formula, case, theory, remark, adsorption energy before reaction (negative if bound) [eV], reaction energy (from the separated reactants to the separated products) [eV], "reaction energy (from the separated reactants to the adsorbed products, before desorption) [eV]", desorption energy of the gaseous product [eV]
amorphous SiO2 film surface carrying 4.1 fluorine atoms per nm², "ligand transfer F* + SiCl4 → Cl* + SiFCl3, which hands Cl to a top Si atom (originally bonded to 3 O and 1 F), in-plane supercell area: 1.45 nm2", ωB97M-V//r²SCAN+rVV10 with a CCSD(T) cluster correction, not checked against measurements; one patch of a glass that a learned potential made, -0.55, 0.05, -0.17, 0.21